Calculated properties

r2SCAN+rVV10 run on ThTl2Br6 (space group No. 14) finished: formation energy per atom = -1.53 eV per atom
DFT (r2SCAN) run on Al2Y3Ca (space group No. 51) (remark: metallic, and in good metals electrons carry most of the heat) finished: bulk-to-shear modulus ratio = 1.43, longitudinal wave speed cL = 5.15 km/s, speed of sound (transverse waves) = 3.10 km/s, average sound velocity = 3.42 km/s, Debye temp. = 340 K, minimum lattice thermal conductivity κ_min = 0.70 W m-1 K-1